crystal	symmetry	case	method	remark	result	observed
stibnite Sb2S3	Pnma	-	revPBE	it relaxed far from the starting structure	highest phonon at Γ with LO-TO splitting 345 cm⁻¹	-
orthorhombic Pb4V2O21Se6	Fdd2	geometry optimized with HSE06	an optimally tuned hybrid with spin-orbit coupling	-	calculated band gap 4.54 eV	-
gamma-Si3N4	-	-	r2SCAN-L	-	calculated least direct gap 3.79 eV	band gap = 5.05 eV (γ, spinel)
CoSb3 skutterudite	-	-	r2SCAN+rVV10	-	energy of formation -0.15 eV per atom	formation enthalpy = -67 kJ/mol (skutterudite)